HSE06+SOC gives holes in Ba2ZnSi2O7 (C2/c) a Seebeck coefficient at 300 K (doping 1e+18 per cm³) of 669 μV/K, a Seebeck coefficient at 300 K (doping 1e+19 per cm³) of 471 μV/K, a Seebeck coefficient at 300 K (doping 1e+20 per cm³) of 277 μV/K and a Seebeck coefficient at 300 K (doping 1e+21 per cm³) of 110 μV/K. r2SCAN+SOC gives holes in Ca4ZnO5 (I4, #79) a Seebeck coefficient at 900 K (doping 1e+18 per cm³) of 875 μV/K, a Seebeck coefficient at 900 K (doping 1e+19 per cm³) of 677 μV/K, a Seebeck coefficient at 900 K (doping 1e+20 per cm³) of 479 μV/K and a Seebeck coefficient at 900 K (doping 1e+21 per cm³) of 281 μV/K.